Computed values

r²SCAN+U gives a Mn4B6O13(110) slab [I-43m, cubic] (another cut) (remark: may be polar) a surface formation energy of 1.39 J/m².
r²SCAN predicts that a Zn2SnAs2Se(001) slab [I-4m2, tetragonal] (remark: may be polar) has a surface formation energy of 1.52 J/m².
r²SCAN+rVV10 gives an ordered CdSn0.5Si0.5As2(102) slab [I-4, tetragonal] a surface formation energy of 0.74 J/m².
r²SCAN predicts that a CdAlGe3Si3AsS(11-23) slab [R3m, rhombohedral] (remark: may be polar) has a surface formation energy of 1.07 J/m².
r²SCAN gives a Zr6ReOs2(331) slab [Cmcm, orthorhombic] a surface formation energy of 2.08 J/m².
r²SCAN predicts that the (100) surface of Gd2GeO5 [P21/c] has a surface formation energy of 0.64 J/m².
r²SCAN predicts that the (104) surface of ThCu2Si2 [I4/mmm] has a surface formation energy of 1.44 J/m².
r²SCAN predicts that a PrRe2Al2C(001) slab [P4/mmm, tetragonal] (another cut) has a surface formation energy of 1.55 J/m².